{"compound": "α-quartz silica", "system": "Cu–Ga complex (Cuᵢ–Ga_Si), charge -1, spin 1/2, about C1 symmetry, nucleus: O with 2 Si at 1.60 to 1.64 Å, 3.24 Å from the atom with the most spin", "method": "HSE06", "remark": "this charge is never the stable one", "p contribution to the site's PAW-sphere spin magnetisation [electrons]": 0.021}